| Compound | Symmetry | System | Method | Remark | Computed E_g [eV] |
|---|---|---|---|---|---|
| HfAl₂F₈ | C2/m | (010) in-plane biaxial strain of +2% | evGW@r²SCAN | - | 7.64 |
| Mg₃LaZr₂ | P4/mmm | - | hybrid DFT (HSE06) | - | 0.00 |
| Zr₃P₄ | I4̄3d | - | hybrid DFT (HSE06) | - | 0.00 |
| Mg₆SnSiNF | F4̄3m | under uniaxial strain of -2.4% in the [111] direction | revTPSS | - | 0.00 |
| CaSiP2O8 | C2/c | - | SCAN+rVV10 | - | 6.45 |
| Hf₂S₂SeTe | Cm | at 2 GPa | r²SCAN+D3(BJ) | doubtful: the gap is so narrow that the bands may be crossed or inverted | 0.07 |
| NaLiWO₄ | I4̄ | - | evGW0@r²SCAN | - | 7.76 |
| Co₂Ag₂Ru₃ | Cm | - | HSEsol | doubtful: it relaxed to a cell whose proportions differ from the given one's by over 8% | 0.00 |